Q: What does ωB97M-V//ωB97X-D3(BJ) give for the gas-phase dissociation SiHBrI⁺ → SiHI⁺ + Br (remark: not checked against measurements)?
A: The 0 K dissociation energy is 3.84 eV.

Q: What does ωB97M-V//ωB97X-D3(BJ) give for the gas-phase dissociation Hf(NH2)2(NMe2)⁺ → Hf(NH2)(NMe2)⁺ + NH2 (remark: not checked against measurements)?
A: The 0 K dissociation energy is 4.80 eV.

Task: estimate the ωB97M-V//ωB97X-D3(BJ) result for the gas-phase dissociation TeMeBr⁻ → TeMe⁻ + Br (remark: not checked against measurements).
Answer: 0 K dissociation energy 2.06 eV

Task: estimate the ωB97M-V//ωB97X-D3(BJ) result for the gas-phase dissociation SnClI3⁻ → SnClI2 + I⁻ (remark: not checked against measurements).
Answer: 0 K dissociation energy 2.03 eV

Q: What does ωB97M-V//ωB97X-D3(BJ) give for the gas-phase dissociation GeMeF2⁺ → GeMeF⁺ + F (remark: not checked against measurements)?
A: The 0 K dissociation energy is 4.57 eV.

Q: What does ωB97M-V//ωB97X-D3(BJ) give for the gas-phase dissociation La(OMe)3⁻ → La(OMe)2 + OCH3⁻ (remark: not checked against measurements)?
A: The 0 K dissociation energy is 3.50 eV.

Q: What does ωB97M-V//ωB97X-D3(BJ) give for the gas-phase dissociation GaH2(OH2)⁻ (in loosely held pieces) → GaH(OH2) + H⁻ (remark: not checked against measurements)?
A: The 0 K dissociation energy is 2.30 eV.

Task: estimate the ωB97M-V//ωB97X-D3(BJ) result for the gas-phase dissociation SiMe2(OiPr)⁺ → SiMe(OiPr) + CH3⁺ (remark: not checked against measurements).
Answer: 0 K dissociation energy 6.13 eV

Q: What does ωB97M-V//ωB97X-D3(BJ) give for the gas-phase dissociation InCl2Br⁻ → InCl2 + Br⁻ (remark: not checked against measurements)?
A: The 0 K dissociation energy is 2.32 eV.

Q: What does ωB97M-V//ωB97X-D3(BJ) give for the gas-phase dissociation TaEt⁺ (rearranged) → Ta⁺ + C2H5 (remark: not checked against measurements; an atom's spin-orbit lowering may be too small)?
A: The 0 K dissociation energy is 3.26 eV.

Task: estimate the ωB97M-V//ωB97X-D3(BJ) result for the gas-phase dissociation Si(NH2)(OMe)3⁺ → Si(OMe)3 + NH2⁺ (remark: not checked against measurements).
Answer: 0 K dissociation energy 7.11 eV

Task: estimate the ωB97M-V//ωB97X-D3(BJ) result for the dissociation of Mn(OAc)⁺ into Mn⁺ and OAc in the gas phase (remark: not checked against measurements).
Answer: 0 K dissociation energy 4.19 eV

Task: estimate the ωB97M-V//ωB97X-D3(BJ) result for the fragmentation of gaseous SnFBr₃⁺ to SnBr₃⁺ and a neutral F atom (remark: not checked against measurements).
Answer: 0 K dissociation energy 2.16 eV

Task: estimate the ωB97M-V//ωB97X-D3(BJ) result for the gas-phase dissociation InH2(iPr)⁺ → InH(iPr)⁺ + H (remark: not checked against measurements).
Answer: 0 K dissociation energy 1.26 eV

Task: estimate the ωB97M-V//ωB97X-D3(BJ) result for the gas-phase dissociation WO(OMe)⁻ → WO + OCH3⁻ (remark: not checked against measurements; a ground state's spin is unsure).
Answer: 0 K dissociation energy 4.33 eV

Task: estimate the ωB97M-V//ωB97X-D3(BJ) result for the gas-phase dissociation RhCp(PMe3)⁻ → RhCp⁻ + PMe3 (remark: not checked against measurements).
Answer: 0 K dissociation energy 2.02 eV

Task: estimate the ωB97M-V//ωB97X-D3(BJ) result for the gas-phase dissociation GaHMe2⁺ → GaHMe + CH3⁺ (remark: not checked against measurements).
Answer: 0 K dissociation energy 4.05 eV

Task: estimate the ωB97M-V//ωB97X-D3(BJ) result for the fragmentation of gaseous MoFCl⁺ to MoF⁺ and a neutral Cl atom (remark: not checked against measurements).
Answer: 0 K dissociation energy 3.21 eV

Task: estimate the ωB97M-V//ωB97X-D3(BJ) result for the gas-phase dissociation MoO2Cl2(NHMe2)⁺ (in loosely held pieces) → MoO2Cl(NHMe2)⁺ + Cl (remark: not checked against measurements).
Answer: 0 K dissociation energy 1.93 eV

Q: What does ωB97M-V//ωB97X-D3(BJ) give for MoS₃⁺(g) dissociating from its rearranged geometry to MoS₂(g) and S⁺(g) (remark: not checked against measurements; unsure, as CCSD(T) disagrees; the double hybrid and the other functionals disagree; spin-contaminated)?
A: The 0 K dissociation energy is 6.07 eV.

Q: What does ωB97M-V//ωB97X-D3(BJ) give for anion dissociation (IrH₂Cl₂⁻ → IrHCl₂ + H⁻, gas phase) (remark: not checked against measurements)?
A: The 0 K dissociation energy is 4.96 eV.

Q: What does ωB97M-V//ωB97X-D3(BJ) give for the gas-phase dissociation InH2(hmds)⁻ → InH(hmds) + H⁻ (hmds: bis(trimethylsilyl)amido) (remark: not checked against measurements)?
A: The 0 K dissociation energy is 3.10 eV.

Task: estimate the ωB97M-V//ωB97X-D3(BJ) result for F⁺ elimination from CH₂FCF₂⁺ in vacuum to yield CH₂FCF (parent molecule: 1,1,2-trifluoroethyl radical) (remark: not checked against measurements).
Answer: 0 K dissociation energy 13.76 eV

Q: What does ωB97M-V//ωB97X-D3(BJ) give for the gas-phase dissociation n-C4H10⁺ → CH3CHCH2CH3 + H⁺ (parent molecule: butane) (remark: not checked against measurements)?
A: The 0 K dissociation energy is 7.46 eV.